Calculated properties

formula & system & method & remark & result \\
\hline
Cl-covered Si(001)-2×1 & reaction P(SiH3)3(g) + Cl* → P(SiH3)2* + SiH3Cl(g) (exchange with a surface group; the two bonds swap partners) at a surface Ge atom next to Ge, 2.36 nm² cell & rev-vdW-DF2//r2SCAN+rVV10 & not checked against measurements; includes a rearrangement after desorption & effective energy barrier including the desorption step (largest climb from any state to any later state) 0.91 eV \\
gas-phase dissociation SiH3(hmds)⁺ → SiH3⁺ + hmds & hmds: bis(trimethylsilyl)amido & ωB97M-V//ωB97X-D3(BJ) & not checked against measurements & reaction energy for dissociation at 0 K 4.28 eV \\